crystal; space group; method; remark; electron effective mass m* [m_e]
Cs2NaAuO; P4/mmm, tetragonal; r²SCAN; doubtful; 0.30